Simulation summary

| formula | symmetry | method | remark | heat of formation [eV atom⁻¹] |
|---|---|---|---|---|
| BaBiCuTe3 | Cmcm | r2SCAN | - | -0.8 |
| TiMnCo6 | P4/mmm | PBEsol | - | -0.1 |
| TiNb3Co8 | P3m1 | PET-OMat-S (machine-learned potential) | - | -0.2 |
| Ge6STe5 | C2/m | PBEsol | - | -0.1 |
| RbPrS2 | R-3m | mBEEF | doubtful: it includes the strain energy of another functional's geometry | -2.1 |
| Ge2Mg2SeTe3 | P3m1 | r2SCAN+rVV10 | - | -0.4 |
| CsK2MnS4 | I-42m | WC | doubtful: it includes the strain energy of another functional's geometry | -0.9 |
| CrFe5Al4 | P4/mmm | MACE-MPA-0 (machine-learned potential) | - | -0.3 |
| Ag4SiCSe6 | Pm | WC | doubtful: it includes the strain energy of another functional's geometry | 0.1 |
| Co5Pd2Ni5 | C2/m | PET-OMat-S (machine-learned potential) | - | 0.0 |
| GeInSbTe4 | Cm | r2SCAN+rVV10 | - | -0.2 |
| BaVF6 | R-3m | LDA | doubtful: it includes the strain energy of another functional's geometry | -3.5 |
| Ag6CdGa | P4/mmm | OFR2 | - | 0.0 |
| Ti2Au4Cd3 | P-3m1 | PBEsol | - | -0.2 |
| Mo2Ag3Co3 | Amm2 | TM | doubtful: it includes the strain energy of another functional's geometry | 0.5 |
| CdSnS2 | Amm2 | rev-vdW-DF2 | - | -0.5 |
| Fe2MnNi5 | Pmmm | LDA | doubtful: it includes the strain energy of another functional's geometry | 0.0 |
| PtNi7B4 | Cmm2 | PBEsol | - | -0.3 |
| TaRe2Se4Te2 | P3m1 | rev-vdW-DF2 | - | -0.1 |
| Li2TlNbO4 | I-42m | PBEsol | - | -2.1 |
| Hf5Ga2Ge3 | R-3m | mBEEF | doubtful: it includes the strain energy of another functional's geometry | -0.4 |
| YbMn2Pb2 | I4/mmm | MACE-MPA-0 (machine-learned potential) | not the ground state | 0.1 |
| TaTcIrGa | P42/mmc | r2SCAN | - | -0.5 |
| Ba2Sc2Sn2O | I4/mmm | r2SCAN | - | -1.5 |
| Na2Li4UO6 | P-3m1 | r2SCAN | - | -2.3 |
| AgMnTiS4 | Imma | r2SCAN | - | -1.0 |
| CoPtNi4Al8 | P2/m | PBEsol | - | -0.7 |
| Ba6Zn5O15 | R32 | r2SCAN | - | -1.8 |
| PtAg5 | C2/m | optPBE-vdW | - | 0.0 |
| Mg3SnSe2Te2 | R3m | r2SCAN | - | -0.9 |
| TiIrNi2Ge2 | P4mm | r2SCAN | - | -0.4 |
| Zr2CrAg | P4/mmm | r2SCAN | - | 0.1 |